DFT results

According to HSE06 on r2SCAN geometries, a Zn atom (bonded to 4 O at 1.89 to 2.05 Å) (the higher in coupling of 2 such) in low-density amorphous InGaZnO4 (4.75 g/cm³) (defect-free, melt-quenched sample 5) (remark: such values missed their lab check; a learned potential made the glass) has a ⁶⁷Zn quadrupolar coupling constant C_Q of 23.9 MHz.